Simulation summary

transition-state theory on ωB97M-V//r²SCAN+rVV10 run on a-SiO₂ (4.1 OH/nm²), benzaldehyde adsorbed, 1.45 nm² cell, gas at 10 Pa (remark: not checked against measurements; one patch of a glass that a learned potential made; the slab has a lower form) finished: log10 θ_eq of the intact molecule at 250 °C, neglecting reactions = -2.6